DFT results

trigonal MnCoPt (No. 164) was studied in r2SCAN meta-GGA, where its calculated energy band gap equals 0.00 eV.